Simulation summary

We ran PBEsol on FeCoSi$_2$ (P2$_1$) and found that its mass density is 6.65 g/cm³, its energy above the lowest-energy combination of other phases is 9 meV atom⁻¹ and its density of states at the Fermi energy is 0.22 per eV per atom.
We ran r2SCAN+rVV10 on ordered Hf$_{0.5}$Zr$_{1.5}$S$_3$ (C2/m) and found that its mass density is 5.34 g/cm³, its energy above the lowest-energy combination of other phases is 4 meV atom⁻¹, its cohesive energy E$_c$ is 6.17 eV/atom and its density of states at the Fermi energy is 0.43 per eV per atom.
We ran r2SCAN+rVV10 on ordered Mg$_{0.75}$Zn$_{0.25}$Te (I$\bar{4}$2m) and found that its mass density is 4.20 g/cm³, its energy above the lowest-energy combination of other phases is 13 meV atom⁻¹ and its cohesive energy E$_c$ is 3.04 eV/atom.
We ran r2SCAN on Zr$_2$CuAs (P2$_1$/m) and found that its mass density is 7.39 g/cm³, its energy above the lowest-energy combination of other phases is 17 meV atom⁻¹, its cohesive energy E$_c$ is 5.34 eV/atom and its density of states at the Fermi energy is 0.66 per eV per atom.
We ran r2SCAN on Zr10Si3Sb3F (P-62m) (no spin) and found that its mass density is 6.65 g/cm³, its cohesive energy E$_c$ is 5.60 eV/atom and its density of states at the Fermi energy is 0.692 per eV per atom.
We ran r2SCAN+rVV10 on matlockite (PbClF) and found that its mass density is 7.24 g/cm³, its energy above the lowest-energy combination of other phases is -47 meV atom⁻¹ and its cohesive energy E$_c$ is 3.86 eV/atom. When it is measured, the density is 7.12 g/cm³ (matlockite, measured specific gravity).
We ran r2SCAN on HfIrCu (Cmcm) and found that its mass density is 14.97 g/cm³, its energy above the lowest-energy combination of other phases is 27 meV atom⁻¹, its cohesive energy E$_c$ is 6.47 eV/atom and its density of states at the Fermi energy is 0.58 per eV per atom.
When Li6Cu7 (R-3m) is calculated with r2SCAN, the mass density is 4.54 g/cm³, the energy above the lowest-energy combination of other phases is -5 meV atom⁻¹, the cohesive energy E$_c$ is 2.86 eV/atom and the density of states at the Fermi energy is 0.32 per eV per atom.
When CuGeAs$_2$ (I$\bar{4}$2d) is calculated with r2SCAN+rVV10, the mass density is 5.65 g/cm³, the energy above the lowest-energy combination of other phases is 37 meV atom⁻¹, the cohesive energy E$_c$ is 3.59 eV/atom and the density of states at the Fermi energy is 0.51 per eV per atom.
We ran r2SCAN on Zn$_2$HfO$_4$ (P4$_1$22) and found that its mass density is 7.56 g/cm³, its energy above the lowest-energy combination of other phases is 77 meV atom⁻¹ and its cohesive energy E$_c$ is 5.44 eV/atom.
We ran r2SCAN+rVV10 on In$_6$Se$_7$ (P2$_1$/m) and found that its mass density is 6.16 g/cm³, its energy above the lowest-energy combination of other phases is 16 meV atom⁻¹, its cohesive energy E$_c$ is 3.32 eV/atom and its density of states at the Fermi energy is 0.00 per eV per atom.
We ran r2SCAN on Zr8V15O52(AsO4) (R3) and found that its mass density is 2.93 g/cm³, its energy above the lowest-energy combination of other phases is 0 meV atom⁻¹ and its cohesive energy E$_c$ is 6.31 eV/atom.
When tetragonal spinel Cu$_2$GeO$_4$ is calculated with r2SCAN+rVV10, the mass density is 5.92 g/cm³, the energy above the lowest-energy combination of other phases is 50 meV atom⁻¹ and the cohesive energy E$_c$ is 4.61 eV/atom.
When monoclinic Ba$_2$TiO$_4$ is calculated with r2SCAN, the mass density is 5.16 g/cm³, the energy above the lowest-energy combination of other phases is -21 meV atom⁻¹ and the cohesive energy E$_c$ is 6.16 eV/atom. When Ba2TiO4 (P21/c) is measured, the density is 5.3 g/cm³ (pycnometric).
We ran r2SCAN+rVV10 on Fe$_2$(C$_2$H$_{10}$N$_2$)(SO$_4$)$_2$F$_2$·2H$_2$O (P$\bar{1}$) and found that its mass density is 2.47 g/cm³, its energy above the lowest-energy combination of other phases is 80 meV atom⁻¹ and its cohesive energy E$_c$ is 4.13 eV/atom.
When MgCrO$_4$ (C2/m) is calculated with r2SCAN, the mass density is 3.15 g/cm³, the energy above the lowest-energy combination of other phases is 14 meV atom⁻¹ and the cohesive energy E$_c$ is 5.02 eV/atom.
When CeZn$_2$Al$_2$ (I4/mmm) is calculated with r2SCAN, the mass density is 5.62 g/cm³, the energy above the lowest-energy combination of other phases is -65 meV atom⁻¹, the cohesive energy E$_c$ is 3.29 eV/atom and the density of states at the Fermi energy is 0.34 per eV per atom.
We ran r2SCAN on Ba4Ti3O10 (Fmm2) and found that its mass density is 5.95 g/cm³, its energy above the lowest-energy combination of other phases is 4 meV atom⁻¹ and its cohesive energy E$_c$ is 6.32 eV/atom.
When La$_4$Cu$_3$Si (Pmm2) is calculated with r2SCAN, the mass density is 6.31 g/cm³, the energy above the lowest-energy combination of other phases is 45 meV atom⁻¹, the cohesive energy E$_c$ is 4.31 eV/atom and the density of states at the Fermi energy is 0.84 per eV per atom.
We ran r2SCAN on Mg$_3$HfCu$_8$ (P3m1) and found that its mass density is 7.48 g/cm³, its energy above the lowest-energy combination of other phases is 4 meV atom⁻¹, its cohesive energy E$_c$ is 3.69 eV/atom and its density of states at the Fermi energy is 0.50 per eV per atom.
We ran r2SCAN+rVV10 on iridarsenite (IrAs2) (P21/c) and found that its mass density is 10.83 g/cm³, its energy above the lowest-energy combination of other phases is -123 meV atom⁻¹ and its cohesive energy E$_c$ is 5.13 eV/atom. Experiment gives it a density of 10.92 g/cm³ (arsenopyrite, 298 K).
We ran r2SCAN+U on TbMnO$_4$ (I4$_1$/amd) and found that its mass density is 5.83 g/cm³ and its energy above the lowest-energy combination of other phases is 118 meV atom⁻¹.
When orthorhombic La3AgN (Pnma, No. 62) is calculated with r2SCAN, the mass density is 6.85 g/cm³, the energy above the lowest-energy combination of other phases is -23 meV atom⁻¹, the cohesive energy E$_c$ is 4.65 eV/atom and the density of states at the Fermi energy is 0.63 per eV per atom.
When K2Ag4In3 (C2/m) is calculated with r2SCAN, the mass density is 5.37 g/cm³, the energy above the lowest-energy combination of other phases is 123 meV atom⁻¹, the cohesive energy E$_c$ is 2.29 eV/atom and the density of states at the Fermi energy is 0.38 per eV per atom.